With ωB97M-V/SMD//B3LYP-D4 with no outer waters, we obtain for [Au(OH)(H2O)3]2+ in water (square planar, singlet) a HOMO energy level (E_HOMO) of -11.759 eV, a lowest virtual orbital energy εL (possibly a diffuse state) of -2.206 eV, a gas-to-solution transfer energy (continuum solvent model) of -1057.2 kJ/mol and a total dipole moment (COM origin) of 8.46 D.

With ωB97M-V/SMD//B3LYP-D4 with no outer waters, we obtain for the [Ta(C6H5O)(OH)4(H2O)] species in an aqueous medium (octahedral, singlet, ligand bound by 1 phenolic O; ligand, in any protonation state: phenolate) a HOMO energy level (E_HOMO) of -8.569 eV, a lowest virtual orbital energy εL (possibly a diffuse state) of 0.735 eV, a gas-to-solution transfer energy (continuum solvent model) of -120.9 kJ/mol and a dipole moment of 8.01 D.